Computed values

bare (-111) surface of monoclinic ZrO2, surface Zr atom (bonded to 6 O, and to Si of the adsorbate; 1.1 Å below the adsorbate-free surface's top heavy atom) beside the adsorbed product of the step SiCl3* → SiCl2* + Cl* (earlier: Si2Cl6 dissociates at its bond to SiCl3; SiCl3 = trichlorosilyl), surface coverage 0.75 nm⁻² by r²SCAN on r²SCAN+rVV10 geometries (remark: the product may have lower forms) -> Bader charge on Zr in the ground state 2.57 e, final-state Bader charge of Zr, including the core-hole charge 2.53 e